Relaxed structures from a DFT study of MoH2(NH3)Cp2 adsorbed on Mo/N-terminated β-Mo2N(001)

They can include metastable forms and reference structures, such as a clean host or a free molecule. Learned potentials proposed many of the starting structures, and made any amorphous part.

A slab (C10H15Mo109N55), relaxed in rev-vdW-DF2 with the first 108 atoms held:
189
Lattice="12.7318 0 0 0 12.7318 0 0 0 27.5" pbc="T T F"
Mo 2.132 0 6
Mo 6.376 0 6
Mo 10.62 0 6
Mo 2.132 4.244 6
Mo 6.376 4.244 6
Mo 10.62 4.244 6
Mo 2.132 8.488 6
Mo 6.376 8.488 6
Mo 10.62 8.488 6
N 0.01 0 6.094
N 4.254 0 6.094
N 8.498 0 6.094
N 0.01 4.244 6.094
N 4.254 4.244 6.094
N 8.498 4.244 6.094
N 0.01 8.488 6.094
N 4.254 8.488 6.094
N 8.498 8.488 6.094
Mo 0.01 2.122 6.189
Mo 4.254 2.122 6.189
Mo 8.498 2.122 6.189
Mo 0.01 6.366 6.189
Mo 4.254 6.366 6.189
Mo 8.498 6.366 6.189
Mo 0.01 10.61 6.189
Mo 4.254 10.61 6.189
Mo 8.498 10.61 6.189
Mo 2.132 2.122 7.997
Mo 6.376 2.122 7.997
Mo 10.62 2.122 7.997
Mo 2.132 6.366 7.997
Mo 6.376 6.366 7.997
Mo 10.62 6.366 7.997
Mo 2.132 10.61 7.997
Mo 6.376 10.61 7.997
Mo 10.62 10.61 7.997
N 2.132 0 8.091
N 6.376 0 8.091
N 10.62 0 8.091
N 2.132 4.244 8.091
N 6.376 4.244 8.091
N 10.62 4.244 8.091
N 2.132 8.488 8.091
N 6.376 8.488 8.091
N 10.62 8.488 8.091
Mo 0.01 0 8.185
Mo 4.254 0 8.185
Mo 8.498 0 8.185
Mo 0.01 4.244 8.185
Mo 4.254 4.244 8.185
Mo 8.498 4.244 8.185
Mo 0.01 8.488 8.185
Mo 4.254 8.488 8.185
Mo 8.498 8.488 8.185
Mo 0.01 2.122 9.993
Mo 4.254 2.122 9.993
Mo 8.498 2.122 9.993
Mo 0.01 6.366 9.993
Mo 4.254 6.366 9.993
Mo 8.498 6.366 9.993
Mo 0.01 10.61 9.993
Mo 4.254 10.61 9.993
Mo 8.498 10.61 9.993
N 2.132 2.122 10.088
N 6.376 2.122 10.088
N 10.62 2.122 10.088
N 2.132 6.366 10.088
N 6.376 6.366 10.088
N 10.62 6.366 10.088
N 2.132 10.61 10.088
N 6.376 10.61 10.088
N 10.62 10.61 10.088
Mo 2.132 0 10.182
Mo 6.376 0 10.182
Mo 10.62 0 10.182
Mo 2.132 4.244 10.182
Mo 6.376 4.244 10.182
Mo 10.62 4.244 10.182
Mo 2.132 8.488 10.182
Mo 6.376 8.488 10.182
Mo 10.62 8.488 10.182
Mo 0.01 0 11.99
Mo 4.254 0 11.99
Mo 8.498 0 11.99
Mo 0.01 4.244 11.99
Mo 4.254 4.244 11.99
Mo 8.498 4.244 11.99
Mo 0.01 8.488 11.99
Mo 4.254 8.488 11.99
Mo 8.498 8.488 11.99
N 0.01 2.122 12.084
N 4.254 2.122 12.084
N 8.498 2.122 12.084
N 0.01 6.366 12.084
N 4.254 6.366 12.084
N 8.498 6.366 12.084
N 0.01 10.61 12.084
N 4.254 10.61 12.084
N 8.498 10.61 12.084
Mo 2.132 2.122 12.178
Mo 6.376 2.122 12.178
Mo 10.62 2.122 12.178
Mo 2.132 6.366 12.178
Mo 6.376 6.366 12.178
Mo 10.62 6.366 12.178
Mo 2.132 10.61 12.178
Mo 6.376 10.61 12.178
Mo 10.62 10.61 12.178
N 4.254 4.246 14.044
N 4.251 8.484 14.049
N 8.495 8.514 14.032
N 8.496 12.729 14.037
N 4.255 0.006 14.056
N 0.006 4.242 14.053
Mo 2.144 4.239 14.148
Mo 6.384 4.247 14.096
N 8.498 4.26 14.082
N 0.007 8.482 14.061
Mo 6.379 8.504 14.109
N 0.01 12.729 14.056
Mo 6.388 12.728 14.14
Mo 10.608 12.707 14.135
Mo 2.131 0.019 14.153
Mo 0.067 2.119 14.244
Mo 8.496 2.122 14.202
Mo 10.601 4.25 14.153
Mo 8.51 6.372 14.237
Mo 2.129 8.463 14.154
Mo 10.603 8.477 14.154
Mo 8.486 10.625 14.243
Mo 4.217 2.126 14.254
Mo 0.032 6.36 14.256
Mo 4.235 6.37 14.26
Mo 4.294 10.617 14.262
Mo 12.7 10.604 14.262
Mo 2.119 2.116 15.98
Mo 10.573 2.063 15.995
Mo 6.44 2.16 16.022
Mo 0.087 4.226 16.05
Mo 4.214 4.237 16.039
Mo 2.128 6.369 15.972
Mo 6.445 6.368 16.035
Mo 10.551 6.352 16.012
Mo 4.204 8.523 16.044
Mo 2.126 10.608 15.958
Mo 6.316 10.62 15.968
Mo 10.643 10.582 15.973
Mo 0.032 0.001 16.057
Mo 4.233 0.001 16.054
Mo 8.497 0.1 16.092
Mo 8.483 8.388 16.067
Mo 0.02 8.498 16.058
N 6.352 4.26 16.171
Mo 8.61 4.255 16.194
N 6.328 8.546 16.221
H 8.528 2.209 16.302
N 2.157 4.243 16.349
N 10.743 4.207 16.252
N 2.114 8.484 16.336
N 10.629 8.477 16.296
N 2.132 12.728 16.325
N 6.349 12.729 16.269
N 10.643 12.672 16.264
C 8.059 6.96 17.827
H 6.848 2.358 17.864
C 8.992 5.81 17.881
H 8.4 11.775 18.031
H 10.987 3.906 18.242
H 8.407 7.978 18.196
Mo 8.645 2.23 18.331
H 10.032 5.997 18.254
C 6.779 6.505 18.382
C 8.219 4.652 18.478
C 8.43 12.704 18.644
H 5.96 7.162 18.677
H 11.491 2.474 18.838
C 6.908 5.175 18.78
N 10.726 3.157 18.903
H 6.257 0.419 18.981
H 10.618 0.127 19.117
C 9.601 0.451 19.329
C 7.29 0.571 19.285
H 8.635 4.052 19.337
H 6.123 4.585 19.253
H 10.738 3.551 19.851
C 7.737 1.406 20.338
C 9.16 1.334 20.376
H 7.105 2.003 20.991
H 9.792 1.833 21.107

A slab (C10H15Mo109N55), relaxed in rev-vdW-DF2 with the first 108 atoms held:
189
Lattice="12.7318 0 0 0 12.7318 0 0 0 27.5" pbc="T T F"
Mo 2.132 0 6
Mo 6.376 0 6
Mo 10.62 0 6
Mo 2.132 4.244 6
Mo 6.376 4.244 6
Mo 10.62 4.244 6
Mo 2.132 8.488 6
Mo 6.376 8.488 6
Mo 10.62 8.488 6
N 0.01 0 6.094
N 4.254 0 6.094
N 8.498 0 6.094
N 0.01 4.244 6.094
N 4.254 4.244 6.094
N 8.498 4.244 6.094
N 0.01 8.488 6.094
N 4.254 8.488 6.094
N 8.498 8.488 6.094
Mo 0.01 2.122 6.189
Mo 4.254 2.122 6.189
Mo 8.498 2.122 6.189
Mo 0.01 6.366 6.189
Mo 4.254 6.366 6.189
Mo 8.498 6.366 6.189
Mo 0.01 10.61 6.189
Mo 4.254 10.61 6.189
Mo 8.498 10.61 6.189
Mo 2.132 2.122 7.997
Mo 6.376 2.122 7.997
Mo 10.62 2.122 7.997
Mo 2.132 6.366 7.997
Mo 6.376 6.366 7.997
Mo 10.62 6.366 7.997
Mo 2.132 10.61 7.997
Mo 6.376 10.61 7.997
Mo 10.62 10.61 7.997
N 2.132 0 8.091
N 6.376 0 8.091
N 10.62 0 8.091
N 2.132 4.244 8.091
N 6.376 4.244 8.091
N 10.62 4.244 8.091
N 2.132 8.488 8.091
N 6.376 8.488 8.091
N 10.62 8.488 8.091
Mo 0.01 0 8.185
Mo 4.254 0 8.185
Mo 8.498 0 8.185
Mo 0.01 4.244 8.185
Mo 4.254 4.244 8.185
Mo 8.498 4.244 8.185
Mo 0.01 8.488 8.185
Mo 4.254 8.488 8.185
Mo 8.498 8.488 8.185
Mo 0.01 2.122 9.993
Mo 4.254 2.122 9.993
Mo 8.498 2.122 9.993
Mo 0.01 6.366 9.993
Mo 4.254 6.366 9.993
Mo 8.498 6.366 9.993
Mo 0.01 10.61 9.993
Mo 4.254 10.61 9.993
Mo 8.498 10.61 9.993
N 2.132 2.122 10.088
N 6.376 2.122 10.088
N 10.62 2.122 10.088
N 2.132 6.366 10.088
N 6.376 6.366 10.088
N 10.62 6.366 10.088
N 2.132 10.61 10.088
N 6.376 10.61 10.088
N 10.62 10.61 10.088
Mo 2.132 0 10.182
Mo 6.376 0 10.182
Mo 10.62 0 10.182
Mo 2.132 4.244 10.182
Mo 6.376 4.244 10.182
Mo 10.62 4.244 10.182
Mo 2.132 8.488 10.182
Mo 6.376 8.488 10.182
Mo 10.62 8.488 10.182
Mo 0.01 0 11.99
Mo 4.254 0 11.99
Mo 8.498 0 11.99
Mo 0.01 4.244 11.99
Mo 4.254 4.244 11.99
Mo 8.498 4.244 11.99
Mo 0.01 8.488 11.99
Mo 4.254 8.488 11.99
Mo 8.498 8.488 11.99
N 0.01 2.122 12.084
N 4.254 2.122 12.084
N 8.498 2.122 12.084
N 0.01 6.366 12.084
N 4.254 6.366 12.084
N 8.498 6.366 12.084
N 0.01 10.61 12.084
N 4.254 10.61 12.084
N 8.498 10.61 12.084
Mo 2.132 2.122 12.178
Mo 6.376 2.122 12.178
Mo 10.62 2.122 12.178
Mo 2.132 6.366 12.178
Mo 6.376 6.366 12.178
Mo 10.62 6.366 12.178
Mo 2.132 10.61 12.178
Mo 6.376 10.61 12.178
Mo 10.62 10.61 12.178
N 8.499 4.245 14.044
N 0.006 8.514 14.029
N 8.494 8.485 14.05
N 0.008 12.727 14.039
N 4.253 -0.001 14.057
N 8.499 0.003 14.056
N 4.254 4.246 14.054
Mo 10.624 4.242 14.061
N 0.014 4.263 14.072
N 4.252 8.484 14.058
Mo 10.63 8.506 14.115
Mo 2.118 12.718 14.138
Mo 10.635 12.723 14.139
Mo 6.375 0.013 14.154
Mo 0.012 2.132 14.21
Mo 4.307 2.12 14.245
Mo 6.39 4.237 14.151
Mo 2.113 4.261 14.155
Mo 2.115 8.477 14.15
Mo 6.375 8.464 14.155
Mo 8.457 2.12 14.251
Mo 0.019 6.38 14.253
Mo 4.283 6.363 14.251
Mo 8.489 6.368 14.264
Mo 0.001 10.617 14.25
Mo 4.218 10.605 14.261
Mo 8.541 10.614 14.264
Mo 2.085 2.07 15.999
Mo 6.361 2.11 15.979
Mo 10.68 2.166 16.014
Mo 4.333 4.227 16.049
Mo 8.44 4.226 16.038
Mo 10.63 6.34 16.006
Mo 2.067 6.362 16.02
Mo 6.367 6.368 15.972
Mo 8.47 8.516 16.045
Mo 2.158 10.59 15.968
Mo 6.372 10.607 15.962
Mo 10.567 10.611 15.972
Mo 8.481 0.002 16.054
Mo 0.009 0.102 16.095
N 10.596 4.254 16.121
Mo 0.012 8.402 16.09
Mo 4.269 8.498 16.055
Mo 4.278 12.728 16.058
Mo 0.141 4.262 16.195
N 10.599 8.523 16.224
H 0.044 2.219 16.303
N 2.267 4.213 16.259
N 2.151 8.492 16.29
N 6.373 8.481 16.328
N 2.157 12.683 16.269
N 6.38 12.726 16.327
N 10.595 12.722 16.269
N 6.395 4.238 16.355
H 11.061 2.411 17.854
C 0.673 5.883 17.954
H 12.639 11.843 18.04
C 12.664 7.171 18.057
H 2.519 3.877 18.201
Mo 0.132 2.3 18.34
C 12.464 4.76 18.326
H 1.716 5.859 18.339
C 11.292 6.808 18.407
C 11.163 5.436 18.509
H 0.412 7.992 18.62
C 12.659 0.043 18.653
H 10.509 7.524 18.654
H 10.259 4.907 18.811
N 2.184 3.228 18.93
H 10.481 0.471 18.977
H 2.92 2.518 19.015
H 2.109 0.207 19.138
C 1.09 0.527 19.345
C 11.51 0.632 19.286
H 12.695 4.119 19.251
H 2.136 3.741 19.818
C 11.946 1.471 20.341
C 0.637 1.408 20.389
H 11.306 2.066 20.988
H 1.262 1.914 21.122

A slab (C10H15Mo109N55), relaxed in rev-vdW-DF2 with the first 108 atoms held:
189
Lattice="12.7318 0 0 0 12.7318 0 0 0 27.5" pbc="T T F"
Mo 2.132 0 6
Mo 6.376 0 6
Mo 10.62 0 6
Mo 2.132 4.244 6
Mo 6.376 4.244 6
Mo 10.62 4.244 6
Mo 2.132 8.488 6
Mo 6.376 8.488 6
Mo 10.62 8.488 6
N 0.01 0 6.094
N 4.254 0 6.094
N 8.498 0 6.094
N 0.01 4.244 6.094
N 4.254 4.244 6.094
N 8.498 4.244 6.094
N 0.01 8.488 6.094
N 4.254 8.488 6.094
N 8.498 8.488 6.094
Mo 0.01 2.122 6.189
Mo 4.254 2.122 6.189
Mo 8.498 2.122 6.189
Mo 0.01 6.366 6.189
Mo 4.254 6.366 6.189
Mo 8.498 6.366 6.189
Mo 0.01 10.61 6.189
Mo 4.254 10.61 6.189
Mo 8.498 10.61 6.189
Mo 2.132 2.122 7.997
Mo 6.376 2.122 7.997
Mo 10.62 2.122 7.997
Mo 2.132 6.366 7.997
Mo 6.376 6.366 7.997
Mo 10.62 6.366 7.997
Mo 2.132 10.61 7.997
Mo 6.376 10.61 7.997
Mo 10.62 10.61 7.997
N 2.132 0 8.091
N 6.376 0 8.091
N 10.62 0 8.091
N 2.132 4.244 8.091
N 6.376 4.244 8.091
N 10.62 4.244 8.091
N 2.132 8.488 8.091
N 6.376 8.488 8.091
N 10.62 8.488 8.091
Mo 0.01 0 8.185
Mo 4.254 0 8.185
Mo 8.498 0 8.185
Mo 0.01 4.244 8.185
Mo 4.254 4.244 8.185
Mo 8.498 4.244 8.185
Mo 0.01 8.488 8.185
Mo 4.254 8.488 8.185
Mo 8.498 8.488 8.185
Mo 0.01 2.122 9.993
Mo 4.254 2.122 9.993
Mo 8.498 2.122 9.993
Mo 0.01 6.366 9.993
Mo 4.254 6.366 9.993
Mo 8.498 6.366 9.993
Mo 0.01 10.61 9.993
Mo 4.254 10.61 9.993
Mo 8.498 10.61 9.993
N 2.132 2.122 10.088
N 6.376 2.122 10.088
N 10.62 2.122 10.088
N 2.132 6.366 10.088
N 6.376 6.366 10.088
N 10.62 6.366 10.088
N 2.132 10.61 10.088
N 6.376 10.61 10.088
N 10.62 10.61 10.088
Mo 2.132 0 10.182
Mo 6.376 0 10.182
Mo 10.62 0 10.182
Mo 2.132 4.244 10.182
Mo 6.376 4.244 10.182
Mo 10.62 4.244 10.182
Mo 2.132 8.488 10.182
Mo 6.376 8.488 10.182
Mo 10.62 8.488 10.182
Mo 0.01 0 11.99
Mo 4.254 0 11.99
Mo 8.498 0 11.99
Mo 0.01 4.244 11.99
Mo 4.254 4.244 11.99
Mo 8.498 4.244 11.99
Mo 0.01 8.488 11.99
Mo 4.254 8.488 11.99
Mo 8.498 8.488 11.99
N 0.01 2.122 12.084
N 4.254 2.122 12.084
N 8.498 2.122 12.084
N 0.01 6.366 12.084
N 4.254 6.366 12.084
N 8.498 6.366 12.084
N 0.01 10.61 12.084
N 4.254 10.61 12.084
N 8.498 10.61 12.084
Mo 2.132 2.122 12.178
Mo 6.376 2.122 12.178
Mo 10.62 2.122 12.178
Mo 2.132 6.366 12.178
Mo 6.376 6.366 12.178
Mo 10.62 6.366 12.178
Mo 2.132 10.61 12.178
Mo 6.376 10.61 12.178
Mo 10.62 10.61 12.178
N 4.25 0.004 14.043
N 0.024 4.246 14.034
N 4.247 4.243 14.039
N 4.255 8.494 14.027
N 0.006 12.728 14.046
N 8.495 0.001 14.056
N 8.493 4.25 14.065
N 0.015 8.479 14.054
Mo 2.138 8.506 14.115
N 8.496 8.487 14.063
Mo 2.134 12.691 14.115
Mo 6.375 12.727 14.141
Mo 10.617 12.722 14.144
Mo 6.341 4.234 14.171
Mo 2.155 4.266 14.187
Mo 10.652 4.255 14.159
Mo 4.265 6.352 14.232
Mo 6.359 8.492 14.154
Mo 10.621 8.472 14.152
Mo 0.022 2.134 14.253
Mo 4.299 2.136 14.251
Mo 8.498 2.125 14.257
Mo 8.559 6.362 14.251
Mo 12.71 6.359 14.258
Mo 0.026 10.611 14.259
Mo 4.237 10.613 14.25
Mo 8.477 10.607 14.258
Mo 4.263 0.014 16.03
Mo 2.038 2.106 15.972
Mo 6.369 2.099 15.982
Mo 10.591 2.106 15.952
Mo 6.338 6.361 16
Mo 10.61 6.37 15.976
Mo 12.682 8.519 16.049
Mo 2.116 10.618 15.983
Mo 6.372 10.605 15.978
Mo 10.604 10.611 15.966
Mo 0.01 12.728 16.035
Mo 8.544 4.236 16.058
Mo 12.708 4.251 16.116
Mo 2.232 6.394 16.126
Mo 4.257 8.436 16.058
Mo 8.518 8.499 16.058
Mo 8.492 12.73 16.054
Mo 4.346 4.39 16.195
N 2.067 8.554 16.234
N 2.158 4.191 16.336
N 6.475 4.174 16.313
N 10.623 4.235 16.339
N 6.394 8.501 16.289
N 10.601 8.484 16.345
N 2.143 12.703 16.274
N 6.373 12.713 16.312
N 10.619 12.725 16.309
H 1.256 1.99 17.649
H 0.404 4.966 17.788
C 4.849 5.957 17.774
C 3.81 7.007 17.758
H 5.921 6.229 18.058
H 4.071 8.077 18.09
H 3.846 2.257 18.293
C 2.591 6.451 18.343
C 4.289 4.756 18.409
Mo 1.361 3.566 18.531
H 11.243 2.518 18.707
H 1.864 7.106 18.834
H 4.961 4.133 19.005
C 2.926 5.125 18.972
N 3.171 2.229 19.077
H 2.885 1.25 19.179
H 11.445 5.145 19.239
C 12.01 2.981 19.326
C 12.096 4.37 19.638
H 3.666 2.515 19.928
C 0.322 2.297 20.034
H 0.461 1.219 20.084
H 2.975 5.195 20.076
C 0.448 4.568 20.518
C 1.058 3.302 20.759
H 0.783 5.527 20.903
H 1.904 3.127 21.42

A slab (C10H15Mo109N55), relaxed in rev-vdW-DF2 with the first 108 atoms held:
189
Lattice="12.7318 0 0 0 12.7318 0 0 0 27.5" pbc="T T F"
Mo 2.132 0 6
Mo 6.376 0 6
Mo 10.62 0 6
Mo 2.132 4.244 6
Mo 6.376 4.244 6
Mo 10.62 4.244 6
Mo 2.132 8.488 6
Mo 6.376 8.488 6
Mo 10.62 8.488 6
N 0.01 0 6.094
N 4.254 0 6.094
N 8.498 0 6.094
N 0.01 4.244 6.094
N 4.254 4.244 6.094
N 8.498 4.244 6.094
N 0.01 8.488 6.094
N 4.254 8.488 6.094
N 8.498 8.488 6.094
Mo 0.01 2.122 6.189
Mo 4.254 2.122 6.189
Mo 8.498 2.122 6.189
Mo 0.01 6.366 6.189
Mo 4.254 6.366 6.189
Mo 8.498 6.366 6.189
Mo 0.01 10.61 6.189
Mo 4.254 10.61 6.189
Mo 8.498 10.61 6.189
Mo 2.132 2.122 7.997
Mo 6.376 2.122 7.997
Mo 10.62 2.122 7.997
Mo 2.132 6.366 7.997
Mo 6.376 6.366 7.997
Mo 10.62 6.366 7.997
Mo 2.132 10.61 7.997
Mo 6.376 10.61 7.997
Mo 10.62 10.61 7.997
N 2.132 0 8.091
N 6.376 0 8.091
N 10.62 0 8.091
N 2.132 4.244 8.091
N 6.376 4.244 8.091
N 10.62 4.244 8.091
N 2.132 8.488 8.091
N 6.376 8.488 8.091
N 10.62 8.488 8.091
Mo 0.01 0 8.185
Mo 4.254 0 8.185
Mo 8.498 0 8.185
Mo 0.01 4.244 8.185
Mo 4.254 4.244 8.185
Mo 8.498 4.244 8.185
Mo 0.01 8.488 8.185
Mo 4.254 8.488 8.185
Mo 8.498 8.488 8.185
Mo 0.01 2.122 9.993
Mo 4.254 2.122 9.993
Mo 8.498 2.122 9.993
Mo 0.01 6.366 9.993
Mo 4.254 6.366 9.993
Mo 8.498 6.366 9.993
Mo 0.01 10.61 9.993
Mo 4.254 10.61 9.993
Mo 8.498 10.61 9.993
N 2.132 2.122 10.088
N 6.376 2.122 10.088
N 10.62 2.122 10.088
N 2.132 6.366 10.088
N 6.376 6.366 10.088
N 10.62 6.366 10.088
N 2.132 10.61 10.088
N 6.376 10.61 10.088
N 10.62 10.61 10.088
Mo 2.132 0 10.182
Mo 6.376 0 10.182
Mo 10.62 0 10.182
Mo 2.132 4.244 10.182
Mo 6.376 4.244 10.182
Mo 10.62 4.244 10.182
Mo 2.132 8.488 10.182
Mo 6.376 8.488 10.182
Mo 10.62 8.488 10.182
Mo 0.01 0 11.99
Mo 4.254 0 11.99
Mo 8.498 0 11.99
Mo 0.01 4.244 11.99
Mo 4.254 4.244 11.99
Mo 8.498 4.244 11.99
Mo 0.01 8.488 11.99
Mo 4.254 8.488 11.99
Mo 8.498 8.488 11.99
N 0.01 2.122 12.084
N 4.254 2.122 12.084
N 8.498 2.122 12.084
N 0.01 6.366 12.084
N 4.254 6.366 12.084
N 8.498 6.366 12.084
N 0.01 10.61 12.084
N 4.254 10.61 12.084
N 8.498 10.61 12.084
Mo 2.132 2.122 12.178
Mo 6.376 2.122 12.178
Mo 10.62 2.122 12.178
Mo 2.132 6.366 12.178
Mo 6.376 6.366 12.178
Mo 10.62 6.366 12.178
Mo 2.132 10.61 12.178
Mo 6.376 10.61 12.178
Mo 10.62 10.61 12.178
N 0.018 4.238 14.04
N 0.012 8.482 14.03
N 4.251 8.498 14.042
N 4.256 0.006 14.052
Mo 6.377 0.014 14.146
N 8.499 0.002 14.055
Mo 2.122 4.22 14.12
N 8.494 4.249 14.057
N 4.249 4.253 14.059
Mo 10.623 4.256 14.134
Mo 2.137 8.459 14.092
Mo 6.357 8.483 14.137
N 8.501 8.481 14.058
N 0.011 12.722 14.052
Mo 2.131 12.721 14.136
Mo 10.621 12.725 14.139
Mo 6.356 4.247 14.175
Mo 4.321 6.383 14.22
Mo 8.523 6.372 14.249
Mo 12.687 6.373 14.232
Mo 10.646 8.454 14.178
Mo 0.022 2.123 14.253
Mo 4.237 2.135 14.258
Mo 8.489 2.127 14.26
Mo 0.041 10.593 14.264
Mo 4.25 10.602 14.258
Mo 8.503 10.614 14.258
Mo 0.025 0.004 16.048
Mo 4.237 0.008 16.042
Mo 2.128 2.098 15.979
Mo 6.37 2.124 15.982
Mo 10.639 2.099 15.967
Mo 6.342 6.372 15.997
Mo 10.696 6.358 16.011
Mo 8.537 8.544 16.049
Mo 2.133 10.604 15.962
Mo 6.411 10.645 15.955
Mo 10.635 10.623 15.971
Mo 8.489 0.008 16.055
Mo 8.453 4.228 16.05
Mo 4.222 4.344 16.082
Mo 12.663 4.323 16.055
Mo 4.33 8.377 16.129
Mo 12.715 8.421 16.108
N 2.072 4.154 16.223
Mo 2.157 6.375 16.205
N 2.144 8.538 16.163
N 6.457 8.551 16.249
N 6.363 0.019 16.315
N 6.347 4.229 16.322
N 10.527 4.19 16.252
N 10.614 8.503 16.33
N 2.132 12.709 16.31
N 10.624 12.721 16.294
H 11.884 5.548 17.438
C 3.76 5.907 17.847
C 4.927 6.825 17.827
H 0.372 8.109 17.925
H 5.955 6.432 18.096
H 3.912 4.885 18.299
H 1.795 3.989 18.442
C 2.611 6.723 18.424
Mo 0.217 6.415 18.536
C 4.537 8.078 18.472
H 0.272 3.485 18.709
C 3.188 8.008 18.792
H 5.224 8.864 18.786
H 9.833 6.584 18.872
N 0.944 4.221 18.977
H 11.178 8.892 19.09
H 2.064 6.261 19.306
H 2.617 8.809 19.262
C 10.763 6.729 19.42
C 11.462 7.953 19.558
H 1.152 4.09 19.974
C 11.488 5.725 20.126
H 11.182 4.686 20.224
C 12.611 7.741 20.377
C 12.64 6.353 20.738
H 0.585 8.508 20.689
H 0.6 5.892 21.441

A slab (C10H15Mo109N55), relaxed in rev-vdW-DF2 with the first 108 atoms held:
189
Lattice="12.7318 0 0 0 12.7318 0 0 0 27.5" pbc="T T F"
Mo 2.132 0 6
Mo 6.376 0 6
Mo 10.62 0 6
Mo 2.132 4.244 6
Mo 6.376 4.244 6
Mo 10.62 4.244 6
Mo 2.132 8.488 6
Mo 6.376 8.488 6
Mo 10.62 8.488 6
N 0.01 0 6.094
N 4.254 0 6.094
N 8.498 0 6.094
N 0.01 4.244 6.094
N 4.254 4.244 6.094
N 8.498 4.244 6.094
N 0.01 8.488 6.094
N 4.254 8.488 6.094
N 8.498 8.488 6.094
Mo 0.01 2.122 6.189
Mo 4.254 2.122 6.189
Mo 8.498 2.122 6.189
Mo 0.01 6.366 6.189
Mo 4.254 6.366 6.189
Mo 8.498 6.366 6.189
Mo 0.01 10.61 6.189
Mo 4.254 10.61 6.189
Mo 8.498 10.61 6.189
Mo 2.132 2.122 7.997
Mo 6.376 2.122 7.997
Mo 10.62 2.122 7.997
Mo 2.132 6.366 7.997
Mo 6.376 6.366 7.997
Mo 10.62 6.366 7.997
Mo 2.132 10.61 7.997
Mo 6.376 10.61 7.997
Mo 10.62 10.61 7.997
N 2.132 0 8.091
N 6.376 0 8.091
N 10.62 0 8.091
N 2.132 4.244 8.091
N 6.376 4.244 8.091
N 10.62 4.244 8.091
N 2.132 8.488 8.091
N 6.376 8.488 8.091
N 10.62 8.488 8.091
Mo 0.01 0 8.185
Mo 4.254 0 8.185
Mo 8.498 0 8.185
Mo 0.01 4.244 8.185
Mo 4.254 4.244 8.185
Mo 8.498 4.244 8.185
Mo 0.01 8.488 8.185
Mo 4.254 8.488 8.185
Mo 8.498 8.488 8.185
Mo 0.01 2.122 9.993
Mo 4.254 2.122 9.993
Mo 8.498 2.122 9.993
Mo 0.01 6.366 9.993
Mo 4.254 6.366 9.993
Mo 8.498 6.366 9.993
Mo 0.01 10.61 9.993
Mo 4.254 10.61 9.993
Mo 8.498 10.61 9.993
N 2.132 2.122 10.088
N 6.376 2.122 10.088
N 10.62 2.122 10.088
N 2.132 6.366 10.088
N 6.376 6.366 10.088
N 10.62 6.366 10.088
N 2.132 10.61 10.088
N 6.376 10.61 10.088
N 10.62 10.61 10.088
Mo 2.132 0 10.182
Mo 6.376 0 10.182
Mo 10.62 0 10.182
Mo 2.132 4.244 10.182
Mo 6.376 4.244 10.182
Mo 10.62 4.244 10.182
Mo 2.132 8.488 10.182
Mo 6.376 8.488 10.182
Mo 10.62 8.488 10.182
Mo 0.01 0 11.99
Mo 4.254 0 11.99
Mo 8.498 0 11.99
Mo 0.01 4.244 11.99
Mo 4.254 4.244 11.99
Mo 8.498 4.244 11.99
Mo 0.01 8.488 11.99
Mo 4.254 8.488 11.99
Mo 8.498 8.488 11.99
N 0.01 2.122 12.084
N 4.254 2.122 12.084
N 8.498 2.122 12.084
N 0.01 6.366 12.084
N 4.254 6.366 12.084
N 8.498 6.366 12.084
N 0.01 10.61 12.084
N 4.254 10.61 12.084
N 8.498 10.61 12.084
Mo 2.132 2.122 12.178
Mo 6.376 2.122 12.178
Mo 10.62 2.122 12.178
Mo 2.132 6.366 12.178
Mo 6.376 6.366 12.178
Mo 10.62 6.366 12.178
Mo 2.132 10.61 12.178
Mo 6.376 10.61 12.178
Mo 10.62 10.61 12.178
N 4.258 4.23 14.029
N 8.502 4.253 14.049
N 0.012 8.486 14.044
Mo 2.142 8.475 14.027
N 4.256 12.727 14.021
N 0.018 0.006 14.054
Mo 2.143 0.016 14.074
N 0.015 4.249 14.054
Mo 6.382 4.252 14.125
Mo 10.624 4.29 14.146
N 4.251 8.495 14.054
N 8.496 8.489 14.059
Mo 6.342 12.724 14.13
N 8.505 12.724 14.053
Mo 4.244 2.129 14.241
Mo 2.145 4.236 14.155
Mo 4.239 6.356 14.224
Mo 6.344 8.48 14.158
Mo 10.639 8.506 14.184
Mo 8.509 10.612 14.236
Mo 12.66 10.624 14.21
Mo 10.645 12.719 14.171
Mo 0.051 2.117 14.255
Mo 8.47 2.119 14.253
Mo 8.543 6.368 14.253
Mo 12.715 6.373 14.252
Mo 4.285 10.605 14.258
Mo 10.606 2.162 15.95
Mo 8.466 0.034 16.043
Mo 2.126 2.126 15.961
Mo 6.416 2.116 15.961
Mo 0.014 4.226 16.042
Mo 8.569 4.204 16.045
Mo 2.21 6.382 15.977
Mo 10.626 6.369 15.985
Mo 8.523 8.469 16.046
Mo 10.667 10.631 16.01
N 2.096 0.071 16.148
Mo 4.258 4.327 16.053
Mo 6.296 6.344 16.087
N 2.096 8.455 16.084
Mo 12.694 8.569 16.067
Mo 2.063 10.61 16.126
Mo 6.358 10.597 16.052
Mo 4.273 12.626 16.123
Mo 12.663 12.621 16.139
N 6.438 4.187 16.233
Mo 4.293 8.418 16.153
N 6.379 0.035 16.26
N 10.537 0.078 16.296
N 2.134 4.233 16.299
N 10.659 4.271 16.341
N 6.454 8.471 16.259
N 10.591 8.49 16.348
C 4.697 5.782 17.805
C 3.7 6.875 17.784
C 0.507 10.074 17.782
Mo 4.17 10.59 17.788
C 12.155 11.084 17.836
H 6.056 10.59 17.874
H 4.174 12.465 17.962
H 2.627 6.645 18.071
H 11.108 10.765 18.12
H 4.381 4.747 18.152
H 0.291 9.025 18.166
C 1.718 10.711 18.409
C 5.888 6.315 18.48
C 4.305 8.052 18.477
C 12.682 12.254 18.547
H 6.743 5.721 18.804
H 12.089 0.366 18.896
C 5.616 7.614 18.914
C 1.273 12.002 18.906
H 2.322 10.072 19.081
H 3.673 8.631 19.167
H 6.334 8.244 19.441
H 1.917 12.719 19.417
N 4.532 10.944 20.009
H 5.267 11.659 20.015
H 4.888 10.135 20.531
H 3.734 11.325 20.529
